{"formula": "TlSrSbI6", "sg": "P312", "xc": "r²SCAN+rVV10 shifted to the HSE06 gap", "no(589 nm)": 2.57, "refractive index along the c axis at 589 nm": 2.58}
{"formula": "K2YBiTe4", "sg": "P2/m", "xc": "r²SCAN+rVV10 shifted to the HSE06 gap", "refractive index at 589 nm nearly normal to the ab plane": 3.00, "refractive index at 589 nm in a direction 5° from the a axis": 3.61, "refractive index nb at 589 nm": 3.69}
{"formula": "Ca5GeBi2", "sg": "Pnma", "xc": "r²SCAN+rVV10 shifted to the HSE06 gap", "index of refraction for a-polarized light (589 nm)": 4.27, "refractive index nb at 589 nm": 4.04, "refractive index along the c axis at 589 nm": 4.26}
{"formula": "LiCa2FeN2", "sg": "P4_2/mnm", "xc": "r²SCAN shifted to the HSE06 gap", "no(589 nm)": 3.44, "refractive index along the c axis at 589 nm": 3.05}
{"formula": "calcium metavanadate", "sg": "P-31m", "xc": "r²SCAN shifted to the HSE06 gap", "no(589 nm)": 2.76, "refractive index along the c axis at 589 nm": 2.37}
{"formula": "TlCdO(AsO4)", "sg": "C2/c", "xc": "r²SCAN shifted to the HSE06 gap", "n (λ = 589 nm, E nearly ⊥ bc)": 1.96, "refractive index nb at 589 nm": 2.05, "refractive index at 589 nm at 4° to the c axis": 2.07}
{"formula": "Tl2PmYSe4", "sg": "P2/m", "xc": "r²SCAN+rVV10 shifted to the HSE06 gap", "refractive index nb at 589 nm": 2.94, "index of refraction for a-polarized light (589 nm)": 2.95, "RI (λ = 589 nm, ⊥ ab plane)": 3.04}
{"formula": "Cs3Bi2ScS6", "sg": "C2/m", "xc": "r²SCAN+rVV10 shifted to the HSE06 gap", "RI (λ = 589 nm, ⊥ ab plane)": 2.62, "index of refraction for a-polarized light (589 nm)": 2.98, "refractive index nb at 589 nm": 2.98}
{"formula": "Pb5I2F8", "sg": "R3m", "xc": "r²SCAN shifted to the HSE06 gap + SOC", "no(589 nm)": 2.24, "refractive index along the c axis at 589 nm": 2.36}
{"formula": "Na6ZnSi2", "sg": "C2/m", "xc": "r²SCAN shifted to the HSE06 gap", "refractive index at 589 nm at 42° to the c axis": 3.17, "refractive index at 589 nm in a direction 32° from the a axis": 2.99, "refractive index nb at 589 nm": 3.24}
{"formula": "ilmenite-type manganese metastannate", "sg": "R-3", "xc": "r²SCAN+U shifted to the HSE06 gap", "no(589 nm)": 2.04, "refractive index along the c axis at 589 nm": 1.99}
{"formula": "Rb3NaTi2Cl9", "sg": "Cm", "xc": "r²SCAN+U+rVV10 shifted to the HSE06 gap", "refractive index nb at 589 nm": 1.66, "refractive index at 589 nm at 11° to the c axis": 1.68, "refractive index at 589 nm in a direction 11° from the a axis": 1.71}